DFT results

1. Ti4N3 [Pm-3m], (100) slab: r²SCAN *OH adsorption energy ΔE from r2SCAN -2.19 eV, DFT-r2SCAN adsorption energy of atomic chlorine -2.82 eV, ΔE(Cl*) − ΔE(OH*) computed with r2SCAN -0.627 eV
2. Mg2In [P-62m], (11-21) slab: r²SCAN *OH adsorption energy ΔE from r2SCAN -2.11 eV, DFT-r2SCAN adsorption energy of atomic chlorine -2.36 eV, ΔE(Cl*) − ΔE(OH*) computed with r2SCAN -0.242 eV
3. Ba2CoMoO6 [Fm-3m], (100) slab, slab: large: r²SCAN *OH adsorption energy ΔE from r2SCAN -0.987 eV
4. C40 niobium digermanide, (11-21) slab: r²SCAN *OH adsorption energy ΔE from r2SCAN -1.36 eV, *OOH adsorption energy ΔE from r2SCAN 2.03 eV, E_ads(OH) − E_ads(OOH) (r2SCAN) -3.385 eV